Compound & Space group & System & Theory & Result \\
\hline
cubic gallium arsenide & F$\bar{4}$3m & [110] tensile deformation with full transverse and shear relaxation & r²SCAN & [001] lateral strain at a longitudinal tensile strain of 15% -6.9 %; [001] lateral strain at a longitudinal tensile strain of 17.5% -8.2 %; [001] lateral strain at a longitudinal tensile strain of 20% -9.6 %; [001] lateral strain at a longitudinal tensile strain of 22.5% -11.1 %; [001] lateral strain at a longitudinal tensile strain of 25% -13.1 %; [001] lateral strain at a longitudinal tensile strain of 27.5% -15.2 % \\
cubic silicon & Fd$\bar{3}$m & stretched along [111] with all other stress components relaxed to a constant 8 GPa hydrostatic pressure, stress and strain in excess of their hydrostatic values & r²SCAN & ε$_{trans}$ (⊥ load, ⊥ [1$\bar{1}$0]) at ε$_{axial}$ = +1% -0.2 %; ε$_{trans}$ (⊥ load, ⊥ [1$\bar{1}$0]) at ε$_{axial}$ = +2.5% -0.6 %; ε$_{trans}$ (⊥ load, ⊥ [1$\bar{1}$0]) at ε$_{axial}$ = +5% -1.0 %; ε$_{trans}$ (⊥ load, ⊥ [1$\bar{1}$0]) at ε$_{axial}$ = +7.5% -1.5 %; ε$_{trans}$ (⊥ load, ⊥ [1$\bar{1}$0]) at ε$_{axial}$ = +10% -1.9 %; ε$_{trans}$ (⊥ load, ⊥ [1$\bar{1}$0]) at ε$_{axial}$ = +12.5% -2.3 % \\
cubic indium phosphide & F$\bar{4}$3m & [100] tensile deformation with full transverse and shear relaxation & r²SCAN & ε$_{trans}$ (⊥ load, ⊥ [010]) at ε$_{axial}$ = +15% -4.2 %; ε$_{trans}$ (⊥ load, ⊥ [010]) at ε$_{axial}$ = +17.5% -4.7 %; ε$_{trans}$ (⊥ load, ⊥ [010]) at ε$_{axial}$ = +20% -5.1 %; ε$_{trans}$ (⊥ load, ⊥ [010]) at ε$_{axial}$ = +22.5% -5.5 %; ε$_{trans}$ (⊥ load, ⊥ [010]) at ε$_{axial}$ = +25% -5.8 %; ε$_{trans}$ (⊥ load, ⊥ [010]) at ε$_{axial}$ = +27.5% -6.1 % \\
aluminum nitride & P6$_{3}$mc & ordered alloy formed by replacing 1 out of every 8 Al atoms with Zn, WZ structure, P3m1 Al$_{7}$ZnN$_{8}$ cell, charge state q = 0, tension ∥ [0001], other σ$_{ij}$ = 0 & r²SCAN & ε$_{trans}$ (⊥ load, ⊥ [2$\bar{1}$$\bar{1}$0]) at ε$_{axial}$ = +1% -0.3 %; ε$_{trans}$ (⊥ load, ⊥ [2$\bar{1}$$\bar{1}$0]) at ε$_{axial}$ = +2.5% -0.5 %; ε$_{trans}$ (⊥ load, ⊥ [2$\bar{1}$$\bar{1}$0]) at ε$_{axial}$ = +5% -0.9 %; ε$_{trans}$ (⊥ load, ⊥ [2$\bar{1}$$\bar{1}$0]) at ε$_{axial}$ = +7.5% -1.2 %; ε$_{trans}$ (⊥ load, ⊥ [2$\bar{1}$$\bar{1}$0]) at ε$_{axial}$ = +10% -1.4 %; ε$_{trans}$ (⊥ load, ⊥ [2$\bar{1}$$\bar{1}$0]) at ε$_{axial}$ = +12.5% -1.5 % \\